Crystal	Space group	System	Method	Result
Al1 B2 N3	Cm	under 3 GPa pressure	r2SCAN+rVV10	lattice constant a 12.53 Å; lattice constant b 2.620 Å; lattice constant c 7.328 Å; density 2.848 g/cm³; mean distance to the nearest neighbour 1.501 Å; shortest distance from Al to its first shell of neighbours 1.753 Å
Au1 Cu8	I4/mmm	-	DFT-r2SCAN	lattice constant a 7.748 Å; lattice constant c 3.646 Å; density 10.70 g/cm³; mean distance to the nearest neighbour 2.505 Å